First-principles data

1. Ga4Nb2Ti in I4/mmm, no. 139, V_Ga (q = 0) defect, vs. pure elements, 28 atoms/cell: SOGGA (remark: doubtful: it includes the strain energy of another functional's geometry) E_form 3.02 eV
2. rorisite (CaFCl) in P4/nmm: r2SCAN calculated max. energy gap near EF 6.280 eV, calculated E_gap (HOMO-LUMO) 6.280 eV
3. In3PtIr2Mg3 in P-62m, no. 189, Pt_Ir (q = 0) defect, 27 atoms/cell: HSE06 N(E) within ~0.4 eV of EF 0.336 states/eV per atom
4. Ga4InPt3Ca2 in P-4m2, no. 115, Pt_Ga (q = 0) defect (site 1 of 3), 30 atoms/cell: PBEsol N(E) within ~0.4 eV of EF 0.449 states/eV per atom
5. HfIrIn in P-62m, (10-10) surface, 22.1 Å film: r2SCAN+SOC N(E) within ~0.2 eV of EF 0.373 states/eV per atom
6. TlK2Br3 in Immm, no. 71, (001) surface, 20.9 Å thick film: HSE12 calculated E_gap 4.58 eV
7. TiCuGe in P6_3mc, no. 186, V_Cu (q = 0) defect, vs. pure elements, 36 atoms/cell: PET-OMAD-S (machine-learned potential) E_form 0.51 eV
8. Sc5GeS4 in I4/m, no. 87, (110) surface, 11.7 Å thick film: r2SCAN-L workfunction 2.58 eV
9. NiCoGe in Pmc2_1, no. 26, (110) surface, 10.0 Å thick film: HSE06 (remark: doubtful: it includes the strain energy of another functional's geometry) surface formation energy 0.18 J m-2
10. Bi4As2Se3 in P-3m1, Ge substituting for As, 1 in 8: PET-MAD-S 1.6 (machine-learned potential) (remark: doubtful: it includes the strain energy of another functional's geometry) substitution energy E_sub 1.06 eV
11. RhWNb14 in Cmmm, no. 65, W_Nb (q = 0) defect (site 3 of 6), vs. pure elements, 32 atoms/cell: r2SCAN E_form -0.06 eV
12. ordered ZnGa1.5Al1.5 in Immm, no. 71: HSE06 calculated E_gap 0.00 eV
13. BiLaO2IBr in Imm2, no. 44: GW (G₀W₀@r2SCAN) (remark: doubtful: the result may have an error that comes from the set-up or the analysis) E_onset (α = 10 μm⁻¹) 4.088 eV
14. ordered Cs1.5Rb0.5Cd2OSe2 in P1, no. 1: HSE06 ΔHf -1.09 eV/atom
15. In2Ge2O7 in Fd-3m, no. 227, Sr_In defect, substitution level 1/8: PBEsol substitution energy E_sub -1.27 eV
16. AlIn2PAs2 in P3m1, no. 156, Ge_As defect (site 3 of 4), substitution level 1/16: MS-B86bl (remark: doubtful: the moment doesn't fit the electron count, so bands are partly filled on this k-mesh) calculated max. energy gap near EF 0.314 eV, calculated E_gap (HOMO-LUMO) 0.000 eV
17. ordered CdS0.4Se0.6 in R3m, no. 160, (11-20) surface, 4.2 Å thick film: HISS calculated E_gap 3.22 eV
18. Cu2GeSe3 in Cmc2_1, no. 36, (100) surface, 17.5 Å thick film: PBEsol ionization potential 4.64 eV
19. Sn3Pb3SSe5 in P3m1, no. 156, Bi_Sn defect (site 2 of 3), substitution level 1/12: WC (remark: doubtful: it includes the strain energy of another functional's geometry) substitution energy E_sub 0.37 eV
20. GaInCa3 in Cmcm, no. 63: PBEsol atomic volume 28.5 Å3/atom
21. GaIn5As6 in P3m1, no. 156, P_As defect (site 6 of 6), substitution level 1/18: MS1 (remark: doubtful: it includes the strain energy of another functional's geometry) substitution energy E_sub 0.06 eV
22. Ag4Zr in C2/m, no. 12: SevenNet-l3i5 (machine-learned potential) incompressibility 90 GPa
23. Ag2Pt3 in R-3m, no. 166, (10-11) surface, 9.6 Å thick film: r2SCAN average distance from each atom to its closest neighbor 2.715 Å, separation of the film's two opposite outermost atomic planes 8.999 Å, minimum interatomic distance 2.648 Å
24. ordered InAs0.75Sb0.25 in P1, no. 1, V_In (q = 0) defect (site 5 of 5), vs. pure elements, 32 atoms/cell: r2SCAN (remark: doubtful) E_form 3.80 eV